Calculated properties

Calculations on a surface Hf atom (bonded to 4 O and 4 F; 2.4 Å below the adsorbate-free surface's top heavy atom; one of 3 alike) beside intact adsorbed Sn(NMe2)4 on fluorinated monoclinic HfO2(-111) surface (18.3 F/nm²) (0.76 nm⁻² coverage) with r2SCAN ΔSCF on r2SCAN+rVV10 geometries (remark: its lab check passed, but had no case like this; the surface is metastable, as it has a lower form; its calibration, in a metal, may not carry over; a bond of the surface opens; less sure for a transition metal in a compound) yield a BE(Hf 4f7/2) relative to E_vac of the surface prior to adsorption (single-line experimental calibration) of 24.61 eV.